AM05 gives SrPdO2 in P4/mmm, no. 123 (+2% biaxial strain parallel to (100)) an electronic density of states near the Fermi level (within about 0.2 eV) of 0.544 states/eV per atom and an average Fermi velocity of 2.581 10⁵ m/s.